Simulation summary

HSE06-D3(BJ)//r2SCAN+rVV10 gives the ligand transfer F* + Hhfac → hfac* + HF, which hands hfac to a top La atom (originally bonded to 9 F) on (0001)-oriented LaF3 surface (1.33 nm² slab cell) (remark: r2SCAN+rVV10 missed its lab check on barriers; includes a rearrangement after desorption; the barrier may be largely the molecule's release from another site; the saddle may be that of another motion) an overall energy barrier, desorption included (largest energy rise from any state to any later state) of 0.78 eV.

ωB97M-V/SMD//B3LYP-D4 predicts that the aqueous cleavage of the Ge-O bond of Ge(OH)F2-OGe(OH)3 (a cluster model of GeO2) by water (3 further explicit waters, in pure water, associative path) (remark: this method missed its lab check) has a ΔE(IM3, adduct) relative to separated reactants of -61.6 kJ mol⁻¹, a TS4 electronic energy for the H-transfer step referenced to the reactants at infinite separation of -48.7 kJ mol⁻¹, an E_rel of intermediate 4 (adduct, electronic energy, zero at isolated reactants) of -62.5 kJ mol⁻¹, a ΔE_el(TS5, Ge–O cleavage) vs. separated reactants of -60.3 kJ mol⁻¹ and a product complex (PC) electronic energy relative to infinitely separated reactants of -75.4 kJ mol⁻¹.

ωB97X-D3(BJ) gives gaseous WCl4(OH)⁻ (triplet, anion of: tetrachloro(hydroxo)tungsten) a θ_max(Cl–W–O) of 119 deg.

r2SCAN-D4//ωB97X-D3(BJ) gives the gas-phase ion-pair formation e⁻ + ZrCl2(OtBu) → ZrCl2⁻ + OtBu⁺ (rearranged) + e⁻ (remark: not checked against measurements) a 0 K thermochemical limit for the reaction of 9.85 eV.

r2SCAN gives a complex of a substitutional S dopant and a substitutional N dopant in diamond-cubic germanium (space group #227) (at the measured lattice, charge +1, atom: N with 3 Ge at 1.94 to 1.95 Å, part of the defect) a ground-state Bader charge of N of -1.37 e.

HSE06 gives an oxygen–gallium divacancy in InGaZnO4 (indium gallium zinc oxide) (space group #10) (ordered-cation model, ground-state structure for each q) (remark: not checked against measurements) a hydrostatic strain-induced shift in formation energy for charge state q = -1 at ΔV/V = -1.5%, with E_F at the valence band maximum of 44 meV, a hydrostatic strain-induced shift in formation energy for charge state q = -1 at ΔV/V = +1.5%, with E_F at the valence band maximum of -76 meV, a formation energy at -2% (001) biaxial strain relative to the unstrained crystal, charge state -1, Fermi level at the valence band maximum of 297 meV, a formation energy at +2% (001) biaxial strain relative to the unstrained crystal, charge state -1, Fermi level at the valence band maximum of -394 meV, a strain-induced shift in formation energy for charge state q = -1 with E_F at the valence band maximum, uniaxial stress along [100], ε = -1% of 37 meV and a strain-induced shift in formation energy for charge state q = -1 with E_F at the valence band maximum, uniaxial stress along [100], ε = +1% of -45 meV.

DD-PBE0 gives O-site vacancy in 2:1 In:Ga amorphous oxide (cation atomic ratio) (structure 5, 180 atoms per cell) (remark: a learned potential made the glass; not checked against measurements; corrected for the glass's own relaxation) an energy separation E_C − E_T for the +2/0 transition between the lowest-energy sites of the two charge states of -0.17 eV.

transition-state theory on rev-vdW-DF2//r2SCAN+rVV10 gives the reaction MoO2Cl2 → MoO2Cl* + Cl* at a full inhibitor layer of 2,2,6,6-tetramethyl-3,5-heptanedione (enol) (bound by Hthd → C11H19O2* + ½ H2; 1.3 per nm²), less one molecule per cell, on clean (110) surface of molybdenum (1.54 nm² supercell, gas pressure 10 Pa) (remark: not checked against measurements; an upper limit; with estimated vibrations) a lg of the reactive collision probability at the surface at 400 °C of 0.0.

HSE06 gives an O vacancy holding two H in amorphous Ga-Zn oxide (Ga:Zn = 2:1) (average of 3 sites, each surrounded by 2 Ga + 1 Zn) (remark: a learned potential made the glass; not checked against measurements) an E_a,min of a single metal-to-metal H hop, q = 0 of 0.78 eV and a lowest single-step barrier from two metal-bound H atoms to one metal-bound H and a hydroxyl in charge state 0 of 1.83 eV.

ωB97M-V//r2SCAN+rVV10 predicts that the reaction [CHO2]* + Ru(EtCp)2 → EtCp* + [CHO2]Ru(EtCp) (Ru(EtCp)2 = bis(ethylcyclopentadienyl)ruthenium) at a full inhibitor layer of HCOOH (bound by HCOOH + OH* → CHO2* + H2O; 1.4 per nm²), less one molecule per cell, on methylated amorphous SiO2 (a model of SiOCH), with 2.8 Si-CH3 and 1.4 OH per nm² (1.45 nm² cell) (remark: not checked against measurements; one patch of a glass that a learned potential made; the slab may have a lower form) has a ΔE_rxn (separated reactants → adsorbed products) of 2.02 eV and a reaction energy including product desorption, relative to the separated reactants of 3.02 eV.

RPBE//rev-vdW-DF2 predicts that scission of surface-bound COH into surface-bound OH and a carbon adatom on the Al/Ni termination of NiAl(110) (remark: not checked against measurements) has a ΔE_rxn (species adsorbed separately) of -0.62 eV.

DD-r2SCAN gives a Cu-on-Ga substitution in β-gallium sesquioxide (space group #12) (lowest-energy structure taken separately for each charge) (remark: the supercell may bias an open shell's anisotropy; not checked against measurements) a lowest eigenvalue of the elastic dipole tensor in charge state -1, with the Fermi level at the VBM (positive for lattice expansion) of 2.0 eV, an intermediate principal value of the elastic dipole tensor (positive = expansive) for charge state -1, Fermi level at the VBM of 3.4 eV and a largest principal value of the elastic dipole tensor in charge state -1 with the Fermi level at the VBM (positive for lattice expansion) of 6.7 eV.

r2SCAN + SOC + Boltzmann transport with a constant mean free path gives Bi2Nb3S6 (space group #193) (cell and coordinates from the r²SCAN meta-GGA) (remark: the same calculation in r2SCAN missed its lab check) an ordinary Hall effect (OHE) coefficient in a weak a-axis magnetic field at 295 K (negative for electrons) of 11.2 ×10⁻¹⁰ m³/C, a weak-field ordinary Hall constant at 295 K for a c-axis field (positive if hole-like) of 17.8 ×10⁻¹⁰ m³/C and a direction-averaged ordinary low-field Hall coefficient R_H at 295 K (negative for electrons) of 13.4 ×10⁻¹⁰ m³/C.

r2SCAN+rVV10 gives a freestanding Hf0.5Zr0.5O2 membrane with (112) faces and 8 cation layers, derived from the tetragonal P42/nmc polymorph (indices based on a 3.6 × 3.6 × 5.2 Å unit cell, alternating Hf/Zr layers, 1 NH substituted for O per 37 Å² on each side) (remark: not checked against measurements; it may have no barrier to the lower form; only metastable) a specific surface energy (mean of both faces, relative to the crystal and free NH3 and H2O at 0 K) of 2.39 J/m², a ΔE vs. bulk m-phase (P21/c) and free NH3 and H2O at 0 K of 779.1 meV per cation and a ΔE above the lowest-energy configuration found for the same film of 15 meV per cation.

PBEsol gives the band of the scissor of NH2 bonded to Si (7 modes per cell) at the reacting site before the step N-H* + MoF6 → N-MoF5* + HF on β-Si3N4(0001) functionalized with NH2 at 6.0/nm² and NH at 6.0/nm² (1.5 nm² per periodic cell) (remark: not checked against measurements; rough, from few k-points) a sum of the two in-plane components of the infrared intensity per cell of 68 km/mol.

CCSD(T)//ωB97X-D3(BJ) gives the gas-phase dissociation HfCpBr → HfBr + Cp (remark: not checked against measurements; a ground state's spin is unsure) an energy required to break the bond at T = 0 K of 4.64 eV.

r2SCAN gives fcc Rh(110) with an O coverage of 8.2 atoms/nm², randomly deposited and annealed (averaged over 2 configurations, surface cell area 123 Å²) a mean Rh–O bond distance across the interface between added atoms and substrate of 1.96 Å.

RPBE//rev-vdW-DF2 gives the reaction AlH3I* → AlH3* + I* on Al-terminated Al3Ti(110) an activation barrier relative to the adsorbed reactant of 0.25 eV.

PBE0-D3(BJ)//ωB97X-D3(BJ) predicts that the gas-phase dissociative electron attachment e⁻ + Si(OMe)3(OAc) → Si(OMe)3 + OAc⁻ (remark: not checked against measurements) has a 0 K thermochemical limit for the reaction of 2.08 eV.

r2SCAN+rVV10 predicts that the etch step HF(g) → F (on 2 Cu) + H (on 2 Cu) (HF breaking its H-F bond) on bare Cu(100) (1.01 nm² cell) (remark: not checked against measurements) has an activation barrier relative to the adsorbed state of 0.46 eV, an E_TS − E_separated reactants of 0.21 eV, an activation barrier in the reverse direction of 0.96 eV and an E_a,overall (largest rise from any state to a later one) of 0.46 eV.

ωB97M-V//ωB97X-D3(BJ) predicts that gaseous CuCp(NMe3) (name: (cyclopentadienyl)(trimethylamine)copper) (remark: the ion is at best metastable) has a Cu 4s character of the excess-electron orbital in the fragmented anion of 89 %, a contribution from outside the free atoms' occupied shells to the added electron's orbital in the fragmented anion of 7 % and a square root of the mean-square radius of the fragmented anion's excess-electron orbital of 2.2 Å.

RPBE//rev-vdW-DF2 gives SiCl4 adsorbed on Ni/Si-terminated NiSi(111) (remark: the same calculation in rev-vdW-DF2 missed its lab check) a chemisorption or physisorption energy (negative if bound) of 0.24 eV and a formation energy taking HCl(g), SiH4(g) and H2(g) as reference states of -2.51 eV.

HSE06 ΔSCF on r2SCAN+rVV10 geometries gives an O atom (in CO2; bonded to C, and to Hf of the surface; one of 2 alike) of reacted CO2 (turned into CHO3 (with OH from the slab, on Hf)) on hydroxylated monoclinic HfO2(-111) surface (2.3 terminal OH/nm², 2.3 bridging OH/nm²) (coverage 0.76 × 10¹⁴ cm⁻²) (remark: not checked against measurements; other products may be lower) an O 1s core-level shift with respect to C-bound O in gaseous CO2 of -4.08 eV.

DD-RSH-CAM predicts that a Si-on-O substitution in alpha-aluminum(III) oxide has a minimum Si–O interatomic distance in charge state +2 of 1.73 Å, an off-centre displacement of the Si atom at charge +2 of 1.10 Å, a minimum Si–O interatomic distance in charge state +1 of 1.78 Å, an off-centre displacement of the Si atom at charge +1 of 0.86 Å, a minimum Si–O interatomic distance in charge state 0 of 1.91 Å and an off-centre displacement of the Si atom at charge 0 of 0.70 Å.

transition-state theory on optB88-vdW//r2SCAN+rVV10 predicts that the reaction HfCpCl3 → Hf(C5H5)Cl2* + Cl* (HfCpCl3 = trichloro(cyclopentadienyl)hafnium) at a full inhibitor layer of acetylacetone (enol) (bound by Hacac → C5H7O2* + ½ H2; 2.5 per nm²), less one molecule per cell, on clean (0001) surface of ruthenium (1.57 nm² supercell, gas pressure 10 Pa) (remark: not checked against measurements; an unconfirmed saddle; the inhibitors move aside, over an unknown barrier; with estimated vibrations) has an Arrhenius activation energy E_a with the adsorbed state as initial state, T = 250 °C of 0.33 eV, a base-10 logarithm of the unimolecular rate constant from the adsorbed state in s⁻¹ at 250 °C of 10.0, a log10(k_−1/s⁻¹) for the reverse step at 250 °C of 4.8 and a lg(r_f / s⁻¹) per site, reverse reaction excluded, T = 250 °C of 4.1.

LDA predicts that perovskite SrTiO3 with 1 Hf for Ti in 4 formula units (stress-free, space group P1, pseudocubic axes a ≤ b ≤ c) (remark: not checked against measurements; its symmetry isn't settled; omits the quantum motion that keeps real SrTiO3 non-polar; includes local shifts around the defects) has an average polar displacement of Ti along a of 0.011 Å, an average polar shift of Ti in the b direction of 0.015 Å and a mean polar off-centring of titanium along the c axis of 0.070 Å.

r2SCAN gives an O atom (bonded to 2 In and 1 Ga; 3.09 Å from the defect) at an O vacancy holding two H (charge +2; as one H on metal and a hydroxyl; the missing O was bonded to 2 In, 1 Ga and 1 Zn; nearest metals In at 1.6 Å, Ga at 2.4 Å, In at 2.5 Å, Zn at 2.8 Å and In at 3.7 Å) in a-InGaZnO (In:Ga:Zn = 4:1:1) (remark: such values missed their lab check; a learned potential made the glass) a C_Q (e²qQ/h) of ¹⁷O of 5.26 MHz and an electric field gradient asymmetry parameter of 0.21.

r2SCAN predicts that Ti substituting for In near the a-HfO2/a-In2O3 interface (3.0 Å into the a-In2O3 from interface 1) (remark: one site in one model; a metastable level in HSE06; the glass itself may hold the carrier; the same calculation in HSE06 missed its lab check) has a +3/+2 trap level above the valence band edge of amorphous In2O3 of 0.88 eV and a +2/+1 trap level above the valence band edge of amorphous In2O3 of 0.23 eV.

LDA gives lanthanum-doped GaN, hexagonal BN-like polymorph with planarity enforced, 16.7% cation-site doping (in-plane lattice fixed to that of wurtzite (0001) at -1% biaxial strain, one Ga40La8N48 special quasirandom structure) (remark: not checked against measurements) a relative energy with respect to the wurtzite film of 467.1 meV per formula unit.

r2SCAN predicts that migration of the Li interstitial in HfN (hafnium(III) nitride) (space group #225) has a Bader atomic charge of lithium in the transition-state configuration of 0.77 e, a μ(Li) at the transition state of 0.0 μB, a saddle-point relaxation volume of 10.3 Å³, a nearest lithium-nitrogen distance at the transition state of 1.71 Å and a nearest lithium-hafnium distance at the transition state of 2.03 Å.

r2SCAN+rVV10//rev-vdW-DF2 predicts that the dissociation of adsorbed SiH3CH3 into adsorbed SiH2CH3 and H on W(110) (remark: the same calculation in rev-vdW-DF2 missed its lab check; it probably has a faster way to split) has an activation barrier relative to the adsorbed reactant of 0.02 eV and a transition-state energy relative to the gas-phase reactant of -3.30 eV.

r2SCAN predicts that the Σ83 (119)[1-10] symmetric tilt grain boundary in rock-salt TiC (remark: not checked against measurements; a lower structure may exist) has a work of separation W_sep to relaxed, clean crystal surfaces of 3.06 J/m².